- bare Ru(0001) versus 4H-SiC(0001), with one OH on each top Si atom, initial uptake of bis(ethylcyclopentadienyl)ruthenium after the inhibitor aniline (100 Pa; a full layer wherever it stays), precursor partial pressure 10 Pa: transition-state theory on r2SCAN+rVV10 (no better than guessing on published processes) (remark: this method missed its lab check on sticking probabilities; first steps on ideal surfaces, not a film's selectivity; this approach missed its lab check on selectivity; uptake on Ru(0001) may be too high; uptake on hydroxylated SiC may be too high) lg of the uptake rate on Ru(0001) relative to that on hydroxylated SiC, at 150 °C 31.0, lg of the uptake rate on Ru(0001) relative to that on hydroxylated SiC, at 250 °C 26.3, lg of the uptake rate on Ru(0001) relative to that on hydroxylated SiC, at 350 °C 23.0